First-principles data

A (001)-oriented film of CeSbTe (slab thickness of about 9 Å) was studied in r2SCAN, where its DOS within ~0.2 eV of EF equals 1.680 states/eV per atom, its spin polarization P close to the Fermi level equals 90.32 % and its largest on-site spin moment equals 0.920 Bohr magnetons. the (11-20) Rh3Zn2Sb surface [P-3m1] (6.5 Å thick) was studied in PBEsol, where its DOS within ~0.2 eV of EF equals 0.611 states/eV per atom. PtV2S6 [C2/m] was studied in LDA, where its DOS within ~0.2 eV of EF equals 0.218 states/eV per atom. Within PBEsol, the (001) Cu2In surface [Cmcm] (4.3 Å thick) (remark: doubtful) is found to have a DOS within ~0.2 eV of EF of 0.474 states/eV per atom.